Au2HfCl2Br4 (space group C2/m, #12) (keeping the Tl2HfCl2Br4 lattice) was studied in HSE06, where its calculated band gap equals 2.3 eV.
Au3VSe4 (space group P-43m) (-0.75% biaxial strain in the (110) plane) was studied in WC, where its volume equals 27 Å³ per atom.